First-principles data

(010) 180° domain wall in orthorhombic Pca21 HfO2, wall preserving the tetragonal pattern but offsetting the polar layers by half a cell, Δa/a = -1.5% and Δb/b = 0% at right angles to the polar axis by LDA on r2SCAN+rVV10 geometries (remark: not checked against measurements) → wall energy 387.2 mJ/m², barrier for the whole wall to move one step (with oxygen staying in its cation tetrahedron) 114.8 mJ/m²
the 180° domain wall on (10-10) in wurtzite Al0.750Gd0.250N, the zigzag inversion boundary IDB*, one random arrangement of 216 sites by LDA on r2SCAN+rVV10 geometries (remark: not checked against measurements) → wall energy 120 mJ/m², mean barrier for the wall to move one step, held flat 416 mJ/m²
w-Ga0.500Sc0.500N with a 180° domain wall on (21-30), IDB* model, kink interval 2½ cells, step mechanism: kink motion, random configurations: 1, sites: 216 by r2SCAN on r2SCAN+rVV10 geometries (remark: not checked against measurements) → wall energy 193 mJ/m²
w-MgSe with a 180° domain wall on (21-30), IDB* with kinks 2.5 u.c. apart, migration step = shift of the existing kinks, -3% biaxial strain ⊥ c by LDA on r2SCAN+rVV10 geometries (remark: not checked against measurements) → wall energy 120 mJ/m², barrier for the whole wall to move one step 83.9 mJ/m²